amorphous iron-silicon-boron (76 at.% Fe, 13 at.% Si and 11 at.% B) / r²SCAN (remark: a learned potential made the glass) / vibrational specific heat (harmonic, T = 100 K): 0.238 J/(g K) / vibrational specific heat (harmonic, T = 150 K): 0.339 J/(g K) / vibrational specific heat (harmonic, T = 200 K): 0.399 J/(g K) / vibrational specific heat (harmonic, T = 250 K): 0.435 J/(g K) / vibrational specific heat (harmonic, T = 300 K): 0.458 J/(g K) / vibrational specific heat (harmonic, T = 400 K): 0.485 J/(g K)
amorphous Al61Ba39 oxynitride with 17% N / r²SCAN+rVV10 (remark: a learned potential made the glass) / vibrational specific heat (harmonic, T = 100 K): 0.198 J/(g K) / vibrational specific heat (harmonic, T = 150 K): 0.283 J/(g K) / vibrational specific heat (harmonic, T = 200 K): 0.353 J/(g K) / vibrational specific heat (harmonic, T = 250 K): 0.407 J/(g K) / vibrational specific heat (harmonic, T = 300 K): 0.449 J/(g K) / vibrational specific heat (harmonic, T = 400 K): 0.506 J/(g K)
amorphous Hf53Y47 oxynitride with 10% N / r²SCAN+rVV10 (remark: a learned potential made the glass) / vibrational specific heat (harmonic, T = 500 K): 0.371 J/(g K) / vibrational specific heat (harmonic, T = 600 K): 0.382 J/(g K)
amorphous Zn53Sn39Ga8 oxide / r²SCAN+rVV10 (remark: a learned potential made the glass) / vibrational specific heat (harmonic, T = 500 K): 0.501 J/(g K) / vibrational specific heat (harmonic, T = 600 K): 0.516 J/(g K)
non-crystalline Si23.7Al13.9O50.5N11.9 / r²SCAN+rVV10 (remark: a learned potential made the glass) / vibrational specific heat (harmonic, T = 100 K): 0.235 J/(g K) / vibrational specific heat (harmonic, T = 150 K): 0.394 J/(g K) / vibrational specific heat (harmonic, T = 200 K): 0.531 J/(g K) / vibrational specific heat (harmonic, T = 250 K): 0.648 J/(g K) / vibrational specific heat (harmonic, T = 300 K): 0.744 J/(g K) / vibrational specific heat (harmonic, T = 400 K): 0.888 J/(g K)
non-crystalline Si16.7B13.8Li10.2O59.3 / r²SCAN+rVV10 (remark: a learned potential made the glass) / vibrational specific heat (harmonic, T = 500 K): 1.17 J/(g K) / vibrational specific heat (harmonic, T = 600 K): 1.25 J/(g K)
non-crystalline Si32.5Sr10.8O18.7N38 / r²SCAN+rVV10 (remark: a learned potential made the glass) / vibrational specific heat (harmonic, T = 500 K): 0.747 J/(g K) / vibrational specific heat (harmonic, T = 600 K): 0.792 J/(g K)
amorphous cobalt-hafnium-molybdenum (79 at.% Co, 15 at.% Hf and 6 at.% Mo) / r²SCAN (remark: a learned potential made the glass) / vibrational specific heat (harmonic, T = 500 K): 0.307 J/(g K) / vibrational specific heat (harmonic, T = 600 K): 0.309 J/(g K)
amorphous Al57Hf43 oxynitride with 50% N / r²SCAN+rVV10 (remark: a learned potential made the glass) / vibrational specific heat (harmonic, T = 500 K): 0.449 J/(g K) / vibrational specific heat (harmonic, T = 600 K): 0.470 J/(g K)
non-crystalline Si18.5B16.7K1.9O63 / r²SCAN+rVV10 (remark: a learned potential made the glass; the cells have voids) / vibrational specific heat (harmonic, T = 500 K): 1.05 J/(g K) / vibrational specific heat (harmonic, T = 600 K): 1.13 J/(g K)
amorphous nickel-platinum-aluminum (54 at.% Ni, 28 at.% Pt and 18 at.% Al) / r²SCAN (remark: a learned potential made the glass; some cells are partly ordered) / vibrational specific heat (harmonic, T = 100 K): 0.161 J/(g K) / vibrational specific heat (harmonic, T = 150 K): 0.208 J/(g K) / vibrational specific heat (harmonic, T = 200 K): 0.232 J/(g K) / vibrational specific heat (harmonic, T = 250 K): 0.245 J/(g K) / vibrational specific heat (harmonic, T = 300 K): 0.253 J/(g K) / vibrational specific heat (harmonic, T = 400 K): 0.262 J/(g K)
amorphous B35Fe35Ni30 / r²SCAN (remark: a learned potential made the glass) / vibrational specific heat (harmonic, T = 100 K): 0.230 J/(g K) / vibrational specific heat (harmonic, T = 150 K): 0.337 J/(g K) / vibrational specific heat (harmonic, T = 200 K): 0.410 J/(g K) / vibrational specific heat (harmonic, T = 250 K): 0.460 J/(g K) / vibrational specific heat (harmonic, T = 300 K): 0.495 J/(g K) / vibrational specific heat (harmonic, T = 400 K): 0.538 J/(g K)